| compound | symmetry | system | functional | remark | result |
|---|---|---|---|---|---|
| TaAu2 | P6/mmm, #191 | - | r²SCAN | - | bulk modulus B 207 GPa |
| MgScPdNi | F-43m, #216 | - | GGA-PBEsol | - | V/N 16 A^3/atom |
| Zr2TiS6 | P-31c, #163 | - | LDA | doubtful: it includes the strain energy of another functional's geometry | formation energy -1.6 eV atom⁻¹ |
| Sr2Ag2PSb | P-6m2, #187 | (10-10) plane strained biaxially by +1.5% | r²SCAN | - | V/N 27 A^3/atom |
| CmPd3 | Pm-3m, #221 | uniaxial strain ∥ [110]: +3% | r²SCAN | - | N(E) within ~0.4 eV of EF 0.416 states/eV per atom; largest atomic spin magnetic moment 6.761 Bohr magnetons; energy difference ΔE with respect to the unstrained lattice 6.662 meV per atom; longitudinal stress in uniaxial tension (+) or compression (−) 3.789 GPa |
| C6H2F4 | P21/c, #14 | - | rVV10 | doubtful | hole eff. mass (directional harmonic avg.) 3.066 m₀ |
| MnCu14Al | P4/mmm, #123 | - | HSE | - | formation energy -0.1 eV atom⁻¹ |
| Cs4Mg2Cd2Sb3As | Fmm2, #42 | - | r²SCAN | - | average electron effective mass 0.20 m₀ |
| Ca2HgO3 | P-3m1, #164 | - | SevenNet-0+D3(BJ) (machine-learned potential) | - | lowest q = 0 optical phonon frequency ν_opt (minus sign if imaginary) 84.11 cm-1 |
| Ba2PtNiSe6 | Fm-3m, #225 | - | GGA-PBEsol | - | N(E) within ~0.2 eV of EF 0.900 states/eV per atom |
| NbCr2B4 | Immm | - | MACE-MPA-0 (machine-learned potential) | - | lowest q = 0 optical phonon frequency ν_opt (minus sign if imaginary) 206.4 cm-1 |
| Ti6AlSnC2 | Fm-3m | - | HSE | - | N(E) within ~0.2 eV of EF 0.450 states/eV per atom |
| C8H2Cl4O4 | C2/m, #12 | at 3 GPa | DD-r2SCANH | - | calculated lowest direct band-gap energy E_dir 5.701 eV |
| Ir2BiAsS2 | P21, #4 | - | HSE | - | formation energy -0.5 eV atom⁻¹ |
| Cd2SeTe | P3m1, #156 | (11-20) plane strained biaxially by +3% | PET-OMAD-S (machine-learned potential) | - | energy difference ΔE with respect to the unstrained lattice 11.29 meV per atom; half-trace of the in-plane stress tensor (compression negative) 1.949 GPa |
| HfSn2S6 | - | freestanding sheet, in-plane strain: +1.2%, biaxial | SCAN | - | E_vac − E_CBM 5.7 eV |
| Na3ClI2 | Imm2 | - | GGA-PBEsol | - | formation energy -1.5 eV atom⁻¹ |
| YbNiIn5 | P4/mmm, #123 | - | SCAN+rVV10 | - | N(E) within ~0.2 eV of EF 0.325 states/eV per atom |
| La3Sb2Te | P-3m1, #164 | - | OFR2 | - | formation energy -1.6 eV atom⁻¹ |
| MnCo2Ir2ZnGa2 | P4mm | - | GGA-PBEsol | - | N(E) within ~0.2 eV of EF 0.634 states/eV per atom; spin polarization ratio near the Fermi energy 50.83 %; largest atomic spin magnetic moment 2.846 Bohr magnetons |
| LaAlGa2O6 | R-3, #148 | - | MACE-MPA-0 (machine-learned potential) | - | V/N 13 A^3/atom |
| HfZrTi2Pd4Cu4Ga4 | I-42m, #121 | - | PET-OMat-S (machine-learned potential) | - | formation energy -0.5 eV atom⁻¹ |
| TaVSe5 | P-1, #2 | - | AM05 | - | N(E) within ~0.4 eV of EF 0.566 states/eV per atom |
| CaRuC | P4/nmm, #129 | at 3 GPa | r²SCAN | - | lattice parameter along the a axis 3.719 Å; c-axis lattice parameter 7.837 Å; mass density 4.693 g/cm3; mean distance to the closest neighbouring atom 2.380 Å; smallest first-neighbour distance of calcium 3.015 Å; maximum first-shell Ca–neighbour separation r_max 3.267 Å |
| Hg4Cd2SeTe5 | Cm | - | Stillinger-Weber (force field) | without LO-TO splitting | highest Γ-point phonon frequency 225 cm-1 |
| Li2UO4 | Cmmm | - | GGA-PBEsol | without LO-TO splitting | highest Γ-point phonon frequency 706 cm-1 |
| Cs3RbK2As2 | P3m1, #156 | - | HSEsol | - | calculated lowest direct band-gap energy E_dir 0.654 eV |
| orthorhombic antiperovskite Sr3SiO | - | - | r²SCAN | - | hole eff. mass (directional harmonic avg.) 0.208 m₀ |
| NbRu5Ge4 | P4/mmm | - | HSE | - | bulk modulus B 256 GPa |
| ZrSeTe | P3m1, #156 | +2.4% biaxial strain in (0001), no Poisson relaxation | r2SCAN+rVV10 | - | N(E) within ~0.2 eV of EF 0.171 states/eV per atom; energy difference ΔE with respect to the unstrained lattice 9.268 meV per atom; half-trace of the in-plane stress tensor (compression negative) 2.301 GPa |
| VAs | I41md | - | r²SCAN | doubtful: two programs disagree under PBEsol | extinction coefficient κ (λ = 589 nm) 2.593 |
| ScFeSb | P63mc, #186 | spin-paired calculation | SOGGA | - | N(E) within ~0.4 eV of EF 1.020 states/eV per atom; E − EFM (reference started ferromagnetic) 55.60 meV per Fe atom |